First-principles data

compound & symmetry & system & theory & remark & result \\
\hline
trivalent silicon defect bonded to two Si atoms and one O atom near the interface of La-doped HfO₂/SiO₂ on Si(001) & - & 0.4 Å into the Si from interface 4, the lower (001) face of Si against SiO2, total charge 0, reaction: Si• + H2 → Si-H + H & r²SCAN+rVV10 & one path at one site in one model; the same calculation in HSE06 missed its lab check & reaction energy for infinitely separated reactants and products 0.99 eV \\
single Mo adatom at a close-packed step on the Pd(100) surface & - & - & r²SCAN+rVV10 & this method missed its lab check on metal adatoms; the adatom is metastable, as it's lower once it enters or rearranges the surface; the slab's magnetism may be an artefact & E_ads(step foot) relative to the gas-phase atom (negative = exothermic) -4.996 eV \\
Os & P6₃/mmc & bound vacancy–nitrogen pair & r²SCAN+rVV10 on rescaled r²SCAN geometries & not checked against measurements & log10 of the vacancy-to-host-atom ratio at which half of the nitrogen is trapped at 100 °C -31.7; log10 of the vacancy-to-host-atom ratio at which half of the nitrogen is trapped at 400 °C -17.8; log10 of the vacancy-to-host-atom ratio at which half of the nitrogen is trapped at 800 °C -11.3 \\
gallium zinc oxide (amorphous, 1 Ga per 1 Zn) & - & Ga atom (bonded to 4 O at 1.80 to 1.91 Å), pristine structure from quench run 8 & HSE06 on r²SCAN geometries & such values missed their lab check; a learned potential made the glass & ⁷¹Ga C_Q 18.6 MHz \\
α-quartz SiO2 & P3221 & As on Si's site next to Sn on Si's site, charge 0, spin 1/2, about C1 symmetry, nucleus: O with 1 Si at 1.62 Å and 1 As at 1.79 Å, 1.79 Å from the atom with the most spin & PBEsol on HSE06 geometries & this charge is never the stable one & a_iso(¹⁷O) -136 MHz; uniaxial hyperfine constant b of the oxygen-17 nucleus (A∥ = a + 2b) -30.9 MHz; ¹⁷O quadrupolar coupling constant CQ -6.11 MHz; net spin within the atom's Voronoi cell 0.190 electrons \\
4H-SiC & P6₃mc & nearest-neighbor Cl_C–Nᵢ pair, 4H polytype, charge -1, spin 1/2, on the hexagonal site of C, about Cs symmetry, nucleus: Cl with 3 Si at 1.94 to 2.41 Å and 1 N at 2.16 Å, part of the defect, 1.94 Å from the atom with the most spin & HSE06 hybrid DFT & - & CQ(³⁵Cl) -12.6 MHz; EFG asymmetry parameter η 0.87; net spin within the atom's Voronoi cell 0.013 electrons; net s-electron spin within the atom's projector augmented-wave sphere 0.003 electrons; net p-electron spin within the atom's projector augmented-wave sphere 0.010 electrons \\
F at the Ru/TiN coincidence phase boundary, (0001) plane of Ru against the N-terminated (111) plane of TiN & - & interfacial solute density of one atom per 1.01 nm², 16:13 surface cells in coincidence at 13.9°, TiN side strained by 0.3% and 0.3% & r2SCAN meta-GGA & not checked against measurements; an idealized interface, with no sites tried inside the TiN & solute segregation energy to the free Ru fracture surface relative to a substitutional site in bulk Ru (negative if bound) -5.02 eV \\
TaN(0001) (θ phase), NH-terminated with every next-layer N site filled by NH & - & reaction N-Ta(NMe2)4* + N → N-Ta(NMe2)3(NMeCH2)* + NH (hydrogen abstraction by a radical; following N-H* + Ta(NMe2)5 → N-Ta(NMe2)4* + HNMe2; the grafted Ta is bonded to one N of the surface), cell cross-section 0.89 nm² parallel to the surface & r²SCAN+rVV10 & - & TS distance between the N and H atoms that become bonded 1.28 angstrom; transition-state interatomic distance of the C–H bond broken in the reaction 1.39 angstrom; lower bound on the imaginary frequency of the transition state 1425 cm-1 \\
alpha-GaN & - & nearest-neighbor Mn_Ga–Si_Ga pair, charge +1, Cs symmetry, local vibrational mode: the highest of 8, mainly a stretch of N-Si & RPBE at r²SCAN's lattice & - & harmonic frequency 800 cm-1 \\
Si₄O₅N₂-on-silicon system with (001) substrate orientation & - & Si atom (bonded to 3 O at 1.64 to 1.66 Å and 1 Si at 2.48 Å; 1.3 Å from the defect's centre; 4.2 Å into the amorphous Si4O5N2 from the interface) at an O vacancy (charge 0; 4.2 Å into the amorphous Si4O5N2 from the interface) in a stack & HSE06 hybrid DFT & one small model of the interface & IAO atomic charge of silicon in the electronic ground state 1.39 e \\
α-Al2O3 & R-3c & Zn on Al's site next to Zn on Al's site, charge -1, spin 1/2, about C1 symmetry, nucleus: Al with 6 O at 1.86 to 1.97 Å, 1.86 Å from the atom with the most spin & DD-PBE0 on HSE06 geometries & HSE06, which gave the structure, may spread the hole too far; the isotropic part lacks core polarization & ²⁷Al isotropic hyperfine coupling constant -15.0 MHz; axial part b of the aluminum-27 hyperfine interaction (A∥ = A_iso + 2b) 0.74 MHz \\
metathesis reaction RuH₃F₂ + SiH₄ → RuH₄F + SiH₃F in the gas phase & - & - & ωB97X-D3(BJ) & - & Ru–H internuclear separation for the new bond in the first-listed product 1.55 angstrom; Mayer bond index for the Ru-H bond formed in the first product 0.90; q_Ru (Hirshfeld, product 1) 0.44 e; newly formed Si–F bond distance in product 2 1.61 angstrom; Mayer bond order of the second product's new silicon–fluorine bond 1.06; Hirshfeld atomic charge of Si in the second reaction product 0.43 e \\